zinc-blende GaN (F-43m), (110) surface, 9.5 Å film by PBE0@PBE → EA 3.52 eV [experiment: GaN (P63mc): electron affinity 4.11 eV (n-type)]
InAlAs2 (P-3m1), (10-10) surface, 13.3 Å film by LDA (remark: doubtful: it includes the strain energy of another functional's geometry) → surface energy γ 0.80 J/m2